We ran DFT-LDA on monoclinic AgSSb [#12] (remark: doubtful: it relaxed to a cell whose proportions differ from the given one's by over 8%; without LO-TO splitting) and found that its highest phonon wavenumber at q = 0 (without LO–TO splitting) is 266 1/cm.